Simulation summary

SiS₂, two-dimensional (2D) nanosheet / HSE12s / E_vac − E_CBM: 4.80 eV
SrH₂S₂, two-dimensional (2D) nanosheet, two layers, parallel, H over Sr / r2SCAN+D3(BJ) / E_vac − E_CBM: 1.28 eV
ZrSeHI, two-dimensional (2D) nanosheet, two layers, turned 180°, Se over H / rev-vdW-DF2 (remark: doubtful) / E_vac − E_CBM: 2.90 eV
ordered AgBr₀.₅I₀.₅, two-dimensional (2D) nanosheet, two layers, turned 180°, I over Ag / r2SCAN+D3(BJ) (remark: doubtful) / E_vac − E_CBM: 4.64 eV
VSe₂H, two-dimensional (2D) nanosheet, two layers, parallel, Se over V / HISS / E_vac − E_CBM: 4.08 eV
Sb₂SSe₂, two-dimensional (2D) nanosheet, two layers, parallel, Se over S / optB88-vdW / E_vac − E_CBM: 5.14 eV
PbAt₂, two-dimensional (2D) nanosheet, two layers, parallel, At over Pb / HSE / E_vac − E_CBM: 3.75 eV
SnAt₂, two-dimensional (2D) nanosheet, two layers, parallel, At over Sn / MGGAC / E_vac − E_CBM: 3.59 eV
Te₂As₂S, two-dimensional (2D) nanosheet, two layers, parallel, Te over Te / r2SCAN+D3(BJ) / E_vac − E_CBM: 3.92 eV
GeP, sheet, two layers, parallel, P over P / DFT-LDA / E_vac − E_CBM: 4.88 eV
CaMgSbI, two-dimensional (2D) nanosheet, two layers, turned 180°, I over I / HSEsol / E_vac − E_CBM: 3.56 eV
GaSe, sheet, two layers, parallel, Se over a deeper Se / PBEsol+D3(BJ) / E_vac − E_CBM: 3.90 eV
CrSCl, two-dimensional (2D) nanosheet, two layers, parallel, Cl over Cr / r2SCAN+rVV10 (remark: doubtful) / E_vac − E_CBM: 5.67 eV
LuOBr, two-dimensional (2D) nanosheet, two layers, parallel, Br over Br / rVV10 / E_vac − E_CBM: 3.53 eV
WSTe, sheet / HSE06@PBE (remark: doubtful) / E_vac − E_CBM: 2.72 eV
Po₂Bi₂S, two-dimensional (2D) nanosheet, two layers, parallel, Po over Po / rev-vdW-DF2 / E_vac − E_CBM: 4.57 eV
LaFI₂, two-dimensional (2D) nanosheet / DFT-LDA / E_vac − E_CBM: 3.90 eV
BSe, two-dimensional (2D) nanosheet, two layers, turned 180°, Se over B / r2SCAN+rVV10 / E_vac − E_CBM: 3.12 eV
ordered GaTe₀.₅Se₀.₅, two-dimensional (2D) nanosheet, two layers, turned 180°, Se over a hollow / r²SCAN (remark: doubtful) / E_vac − E_CBM: 3.67 eV
GaTeSiAs, two-dimensional (2D) nanosheet, two layers, turned 180°, Te over Si / r2SCAN+D3(BJ) (remark: doubtful) / E_vac − E_CBM: 4.58 eV
PbZnSeTe, sheet / HISS (remark: doubtful) / E_vac − E_CBM: 4.30 eV
Sb₂S₂Te, two-dimensional (2D) nanosheet / TASK / E_vac − E_CBM: 4.38 eV